DFT results

LaSi₂/InP(110) Schottky contact / r2SCAN with HSE06 band edges (remark: this method failed a lab check: a barrier's change between two contacts on one III–V crystal; this method failed a lab check: a barrier's change between two nitrides or other such compounds on Si or Ge) / electron barrier 0.24 eV / hole barrier 1.09 eV
Zr₃Si₂/Si(111) Schottky contact, with segregated N / r2SCAN with HSE06 band edges (remark: this method failed its lab check) / electron barrier 0.37 eV / hole barrier 0.75 eV
P-6m2 NbN(10-11) on P4/nmm SnO(001) / r2SCAN+rVV10 with HSE06 band edges (remark: this method failed a lab check: a barrier's change between two metals on one substrate) / electron barrier -0.23 eV / hole barrier 0.48 eV
tetragonal Mo₅Si₃(100)/rhombohedral KNdTe₂(10-14) / r2SCAN+rVV10 with HSE06 band edges (remark: this method failed a lab check: a barrier's change between two metals on one substrate; 4f levels left out) / electron barrier 0.03 eV / hole barrier 1.56 eV
bcc Nb(110)/cubic MgAl₂O₄(110) / r2SCAN+rVV10 with HSE06 band edges (remark: this method failed a lab check: a barrier's change between two metals on one substrate) / electron barrier 2.45 eV / hole barrier 4.82 eV
CoSi₂(001)//Si₀.₅Ge₀.₅(001) interface, N on Ge/Si site, 1.62×10¹⁴/cm² / r2SCAN (remark: another sort of site lies lower; an idealized interface; this method failed its lab check) / electron barrier 0.42 eV / hole barrier 0.18 eV
PtSi/Si(100) Schottky contact, with segregated B / r2SCAN with HSE06 band edges (remark: this method failed its lab check) / electron barrier 0.89 eV / hole barrier 0.22 eV
P63/mmc MnSb(10-11) on I4/mmm Nd2O2Te(101) / r2SCAN+rVV10 with HSE06 band edges (remark: this method failed a lab check: a barrier's change between two metals on one substrate; 4f levels left out) / electron barrier 0.54 eV / hole barrier 1.64 eV
interface between TiN(001) and tetragonal zirconia-type ZrO₂(101) / r2SCAN+rVV10 with HSE06 band edges / electron barrier 1.22 eV [lab value: TiN on ZrO2: Schottky barrier for electrons 2 eV (film, in ZrO2/SrO/ZrO2 capacitor stack, approximate, internal photoemission)]
Zr₃In/6H-SiC(000-1) Schottky contact / r2SCAN with HSE06 band edges (remark: this method failed its lab check) / electron barrier 0.75 eV / hole barrier 2.16 eV
LaSe/Si(100) Schottky contact / r2SCAN with HSE06 band edges (remark: this method failed its lab check) / electron barrier 0.66 eV / hole barrier 0.46 eV
amorphous Sr₂Y₂O₅–GaN interface / r2SCAN with hybrid band edges (remark: a learned potential made the glass; this method failed a lab check: barrier for electrons) / electron barrier 1.456 eV
orthorhombic CoB(110)/cubic MgAl₂O₄(110) / r2SCAN+rVV10 with HSE06 band edges (remark: this method failed a lab check: a barrier's change between two metals on one substrate) / electron barrier 3.49 eV / hole barrier 3.78 eV
amorphous TiZnO₃–GaN interface / r2SCAN with hybrid band edges (remark: a learned potential made the glass; this method failed a lab check: barrier for electrons) / electron barrier 1.03 eV
TiAl₂/InAs(100) Schottky contact / r2SCAN with HSE06 band edges (remark: this method failed its lab check) / electron barrier -0.44 eV / hole barrier 0.69 eV
Y5Sn3 on AlN(000-1) / r2SCAN with HSE06 band edges (remark: this method failed its lab check) / electron barrier 2.43 eV / hole barrier 3.18 eV
Pa-3 PdAs2(110) on I-42d AgAlS2(101) / r2SCAN+rVV10 with HSE06 band edges (remark: this method failed a lab check: a barrier's change between two metals on one substrate) / electron barrier 1.69 eV / hole barrier 1.50 eV
Pnma PtSi(011) on P4/nmm AgLaOS(001) / r2SCAN+rVV10 with HSE06 band edges (remark: this method failed a lab check: a barrier's change between two metals on one substrate) / electron barrier 1.58 eV / hole barrier 0.81 eV
Mo(110) on Ga2O3(010) (β-gallia structure) / r2SCAN+rVV10 with HSE06 band edges (remark: the interface didn't stay intact) / electron barrier 0.31 eV
cubic VN(100)/orthorhombic In₄Se₃(010) / r2SCAN+rVV10 with HSE06 band edges (remark: this method failed a lab check: a barrier's change between two metals on one substrate) / electron barrier 0.17 eV / hole barrier 0.45 eV
InSe monolayer/Bi(01-12) / r2SCAN+rVV10 with HSE06 band edges (remark: this method failed a lab check: a barrier's change between two contacts, against spectra) / electron barrier 0.162 eV / hole barrier 2.25 eV
P63/mmc Ta2GaC(0001) on P-3m1 Li2CeP2(0001) / r2SCAN+rVV10 with HSE06 band edges (remark: this method failed a lab check: a barrier's change between two metals on one substrate) / electron barrier 0.31 eV / hole barrier 1.13 eV
Au on CdZnTe2(001) / r2SCAN with HSE06 band edges (remark: this method failed a lab check: a barrier's change between two contacts on one III–V crystal; this method failed a lab check: a barrier's change between two nitrides or other such compounds on Si or Ge) / electron barrier 0.68 eV / hole barrier 0.80 eV
PdGa/F-terminated diamond(110) Schottky contact / r2SCAN with HSE06 band edges (remark: this method failed its lab check) / electron barrier 1.00 eV / hole barrier 4.30 eV